Simulation summary

Formula & Space group & System & Theory & Remark & Result & lab value \\
\hline
YCuS2 & Pnma & - & HSE & - & calculated least direct gap 2.75 eV & - \\
monoclinic zinc molybdenum oxide & - & - & HSE & - & calculated band gap 3.56 eV & band gap 3.22 eV (wolframite) \\
CsCl-type GdAu & - & - & r²SCAN & - & bulk modulus 89 GPa & - \\
rhombohedral Th$_{2}$SiS & No. 166 & - & r²SCAN & - & volume 25.8 Å³ per atom & - \\
(100) D0a NbNi$_{3}$ surface & - & no spin & r²SCAN & - & work function 4.78 eV & - \\
monoclinic Ba$_{6}$BiP$_{3}$ & No. 11 & - & r2SCAN+rVV10 & - & volume 40.1 Å³ per atom & - \\
tetragonal ScZrPb & No. 129 & - & r²SCAN & - & magnetic moment 0.00 μB per atom & - \\
rhombohedral K$_{2}$Ta$_{4}$O$_{11}$ & No. 167 & - & r2SCANh & without LO-TO splitting & highest zone-center phonon 915 cm⁻¹ & - \\